{"formula": "BiCs3As6Se12", "sg": "P-3, #147", "xc": "GGA-PBEsol", "remark": "doubtful", "harmonic average of the effective mass of holes over crystal directions [m₀]": 1.214}